tetragonal Sr2CaNBi in P4/mmm, No. 123 was studied in PBE0 (remark: doubtful: it includes the strain energy of another functional's geometry), where its ΔH_mix relative to Ca3NBi (Pm-3m) and Sr3NBi (Pm-3m) equals 14.24 meV atom⁻¹.
tetragonal TiRhCoAl in P4mm, No. 99 was studied in DFT (PBE) (remark: doubtful), where its Drude plasma energy ħω_p along the c axis equals 2.114 eV.
Within DFT (PBEsol), rock-salt HfN in Fm-3m (+2.4% biaxial strain in the (110) plane, other dimensions held) is found to have an electron-phonon coupling strength λ of 0.818 and an average distance an electron travels between collisions at 300 K of 4.975 nm.
Within DFT (PBEsol), trigonal Li2MgAg3 in P-3m1, No. 164 is found to have a V/N of 16.0 A^3/atom.